α-cristobalite SiO2(101) with 4.9 single silanols per nm², C atom (in C3H8Si; bonded to 3 H and Si; one of 2 alike) of the adsorbed product of the step O-SiMe3* + H → O-SiMe2(CH2)* + H2 (earlier: SiMe3(NMe2) binds at O-H and loses NMe2 as HNMe2), coverage 0.61 per nm²
functional: PBEsol ΔSCF on r2SCAN+rVV10 geometries
remark: not checked against measurements; the product may have lower forms
XPS chemical shift of C 1s with respect to C bonded to 3 H and one Si in gaseous (dimethylamino)trimethylsilane: -0.01 eV